Calculated properties

| compound | case | functional | remark | nearest Co neighbor distance of the Cl solute [angstrom] | nearest Ru neighbor distance of the Cl solute [angstrom] | nearest Si neighbor distance of the Cl solute [angstrom] | q_Bader of the Cl solute [e] | volume of the Voronoi polyhedron around the Cl solute [Å3] |
|---|---|---|---|---|---|---|---|---|
| Cl substituting for Si at the coincidence interface of B20 CoSi(001) with Ru(0001) | most stable site, one solute atom per 0.96 nm², matched at 5:15 surface cells, rotated by 11.6°, Ru strained by 2.5% and -1.4% | DFT-r2SCAN | an idealized interface, with no sites tried inside the Ru; r2SCAN probably overstates its magnetism; may not be fully relaxed; the host has moments that may be an artifact; the interface was relaxed in a higher electronic state | 2.11 | 2.36 | 2.73 | -0.55 | 13.1 |